{"compound": "FePtSr", "space_group": "Imma", "system": "+2.4% [100] uniaxial strain, lateral dimensions fixed", "method": "DFT-PBEsol", "mean nearest-neighbour (NN) spacing [Å]": 2.831, "min. Sr–1NN distance [Å]": 3.140, "longest Sr–X distance (X = first-shell neighbor) [Å]": 3.423}
{"compound": "HfO6Pb2Ru", "space_group": "P4/mmm", "method": "DFT-PBEsol", "formation energy [eV/atom]": -1.7}